DFT results

When CsPbIBr2 in P4/mmm is calculated with SevenNet-l3i5 (machine-learned potential), the volume per atom is 46.1 A^3/atom.